Simulation summary

With DFT (r2SCAN), we obtain for AgZn4 [C2/m] a cell volume per atom of 15 Å³ per atom.
Calculations on Zn2IrPd5 [Cmmm] with DFT-PBEsol yield a cell volume per atom of 14 Å³ per atom.